Calculations on a neutral calcium-on-silver antisite defect (CaAg) in Zn₄AgCa in F-43m (24-atom cell) with DFT (r2SCAN) yield an average outward displacement of the defect's nearest neighbors of 0.016 Å and a maximum host-atom displacement of 0.054 Å.

With HISS+SOC, we obtain for the (1 0 0) face of SnIn₂TeO₈ in Cmmm (10.0 Å film) (remark: doubtful: the gap is so narrow that the bands may be crossed or inverted) a computed band gap of 0.1 eV.

Calculations on Cu₅Ag in Amm2 with hybrid DFT (HSE06) yield a computed band gap of 0.0 eV.

With hybrid DFT (HSE06), we obtain for the (1 1 0) face of GaFeV in I4mm (14.1 Å film) a computed band gap of 0.0 eV.

With DFT (LDA), we obtain for a strontium atom occupying a calcium lattice site (SrCa) in 6R-calcium disilicide (1 in 8) a density of states within about 0.4 eV of the Fermi energy of 0.199 states/eV per atom.

With DFT-PBEsol, we obtain for SnTi₁₇ in Cmme (far pair) a density of states within about 0.4 eV of the Fermi energy of 1.128 states/eV per atom and a pair interaction energy (negative = attractive) of 0.098 eV.

Calculations on a neutral Sc interstitial in CsScUSe5 in Cmcm (32-atom cell) with DFT-PBEsol yield a maximum host-atom displacement of 0.288 Å.

With DFT-PBEsol, we obtain for a neutral Rb interstitial in RbEuAsS3 in P21/c (24-atom cell) a maximum host-atom displacement of 2.419 Å.

With HISS+SOC, we obtain for a bromine atom occupying an oxygen lattice site (BrO) (4-fold site) in plumbic oxide in Pnma (1 in 16) a density of states within about 0.4 eV of the Fermi energy of 0.062 states/eV per atom.

Calculations on CoCu4 in R-3m with MEAM (force field) yield a softest optical mode frequency at q = 0 (negative if unstable) of 64.94 cm-1.

Calculations on a cobalt atom occupying a copper lattice site (CoCu) in stannite CZGeSe (1 in 8) with DFT-PBEsol (remark: doubtful: the moment doesn't fit the electron count, so bands are partly filled on this k-mesh) yield a total magnetic moment per cell of 2.369 μB and a maximum atom-resolved spin moment of 1.767 μB.

With DFT (r2SCAN), we obtain for a (001) film of BaMgAg (about 9 Å thick (on the ordered crystal's own axes)) a density of states within about 0.2 eV of the Fermi energy of 0.763 states/eV per atom.

With HSE06+D3(BJ), we obtain for HfZrV2Se8 in C2/m a computed band gap of 0.0 eV.

Calculations on a molybdenum atom occupying a cobalt lattice site (MoCo) in L21 Co₂FeGe (1 in 16) with DFT (r2SCAN) yield a substitution energy of 1.1 eV.

Calculations on Zn2TaN3 in C2/m with DFT-PBEsol yield an average distance d_avg from Zn to the 6 nearest atoms of 2.220 Å.

Calculations on an arsenic atom occupying a sulfur lattice site (AsS) (site 2 of 2) in InSc₃S₆ in R3 (16.7% As) with DFT-PBEsol (remark: doubtful: the moment doesn't fit the electron count, so bands are partly filled on this k-mesh) yield a computed E_LUMO − E_HOMO of 0.000 eV.

Calculations on FeBi₂MnO₆ in R-3 with LAK yield a density of states within about 0.4 eV of the Fermi energy of 0.228 states/eV per atom, a spin polarization near the Fermi level of -14.92 % and a maximum atom-resolved spin moment of 3.700 μB.

Calculations on a neutral Ta vacancy in Ta4NiAl in P4/mcc (24-atom cell) with rev-vdW-DF2 (remark: doubtful: the average over energy may be far from the value at the Fermi level itself, and can even change the other way) yield a density of states within about 0.4 eV of the Fermi energy of 0.824 states/eV per atom.

With DFT (r2SCAN), we obtain for the (11-20) surface of anti-CdCl2-type Cs2O in R-3m (10.3 Å film) an average distance from each atom to its closest neighbor of 2.710 Å, a vertical distance between the film's topmost and bottommost nuclei of 8.695 Å and a minimum atomic pair distance r_min of 2.601 Å.

Calculations on a molybdenum atom occupying a tungsten lattice site (MoW) in IrWO₆ in Fm-3m (1 in 4) with DFT (LDA) (remark: doubtful) yield a density of states within about 0.4 eV of the Fermi energy of 0.506 states/eV per atom.

Calculations on the (11-20) face of BiLi₂CsBr₆ in R-3 (10.4 Å film) with hybrid DFT (HSE06) yield an ionization energy of 7.4 eV.

Calculations on Sn₂TaS₃Se₃ in P3m1 with DFT (LDA) yield a density of states within about 0.4 eV of the Fermi energy of 0.244 states/eV per atom.

Calculations on Ga₂ZnCu₂Se₂S₃ in Cm with DFT (LDA) yield a ΔH_mix relative to Cu₂ZnGa₂S₅ (Cm) and Cu₂ZnGa₂Se₅ (Cm) of 6.493 meV per atom.

Calculations on the (1 1 0) face of PtCuSb in F-43m (10.7 Å film) with DFT (r2SCAN) yield a surface energy γ of 0.9 J/m2.